First-principles data

At the PET-MAD-S 1.6 (machine-learned potential) level, In4Ga2N3As3 [P-4m2] shows a K$_0$ of 91 GPa.

At the PET-OMAD-S (machine-learned potential) level, Pb$_2$V$_3$HfC$_2$ [P3m1, no. 156] shows a K$_0$ of 132 GPa.

At the PET-OMat-S (machine-learned potential) level, Pb$_2$AgAu$_2$Pd$_3$ [Amm2, no. 38] shows a K$_0$ of 89 GPa.

At the PBEsol level, Pd$_3$CaSi$_2$ [P6/mmm, no. 191] shows a K$_0$ of 134 GPa.

According to rVV10, Ni$_4$Rh [I4/mmm, no. 139] has a K$_0$ of 197 GPa.

At the HSE06 level, V3WC4 [P4/mmm] shows a K$_0$ of 359 GPa.

According to EAM (force field), Ta2Ni2Al [P4/mbm] has a K$_0$ of 194 GPa.

At the PBEsol level, Ag$_3$ClI$_2$ [Imm2, no. 44] shows a K$_0$ of 35 GPa.

According to HSE06+D3(BJ), NbS2 [P63/mmc] (started as P63/mmc) has a K$_0$ of 64 GPa. Experimentally, NbS2 (phase not stated) has a bulk modulus of 57 GPa.

According to PET-OMat-S (machine-learned potential), In$_4$AgCuNi$_6$ [I4/mmm, no. 139] has a K$_0$ of 126 GPa.

At the PBEsol level, Zn$_3$Mg$_3$S$_2$Se$_4$ [P3m1, no. 156] shows a K$_0$ of 59 GPa.

At the PBEsol level, AuAgCo$_4$Y$_6$ [I4/mmm, no. 139] shows a K$_0$ of 91 GPa.